Tb3GaO6 in Cmc2_1, #36, (010) face, outermost layer 2 O, subsurface O, from the bulk band edges by r²SCAN (remark: 4f levels left out) => electron affinity (EA) 2.72 eV
Lu6Ge4O17 in P2/c, Ge on Lu's site, site 4g at 0.33 0.41 0.69 by r2SCAN with HSE06 band edges (remark: further charges may be stable) => charge-state transition level (+1/-1) referenced to the VBM 3.54 eV, charge-state transition level (+1/-1) under the CBM 1.84 eV
CaIn in Pm-3m, #221, (111) face, outermost layer half a plane of In, subsurface Ca by r²SCAN => Δz of surface In (positive away from the slab center) -0.25 Å
silica in I-42d, #122, B replacing Si, under the most favorable growth conditions for the defect by r2SCAN with HSE06 band edges (remark: further charges may be stable) => E_form at the VBM (q = 0) 1.54 eV, E_form at the VBM (q = -1) 4.92 eV